According to AM05, the (10-10) surface of Ta2Ni3Zn (space group P63/mmc) (12.6 Å film) has a computed band gap of 0.00 eV. According to PET-MAD-S 1.6 (machine-learned potential), neutral Vac_Al (site 3 of 4) in Mo2CuAl9 (space group #149) (pure-element reservoirs, 36-atom supercell) has a defect formation energy of 1.78 eV. According to r2SCAN, Co4ZnAl5 (space group P4/mmm) has an energy of formation of -0.43 eV per atom. At the rVV10 level, Au_Ge in GeAs2Te4 (space group #166) (1 out of 4) shows a substitution energy of 0.44 eV. According to r2SCAN, Mn2Fe2Co2SnSi (space group P-4m2) has a net moment of 1.66 μB per atom. At the r2SCAN level, neutral Pt_Fe in Fe2Pt3Ni3 (space group #47) (supercell size: 32 atoms) shows a mean outward shift of the defect site's first shell of neighbours of 0.046 Å and a largest shift of a host atom of 0.081 Å. According to PBEsol, a (11-20)-oriented AgInSn surface (space group #160) (slab thickness = 8.4 Å) has a density of states within about 0.2 eV of the Fermi level of 0.458 states/eV per atom. At the PBEsol+DMFT level, V2FePt3 (space group #65) (remark: not the ground state) shows a largest lasting moment of a d shell in the paramagnet of 1.835 μB, a largest instantaneous moment of a d shell of 2.427 μB and a mass enhancement of the quasiparticles of 2.461.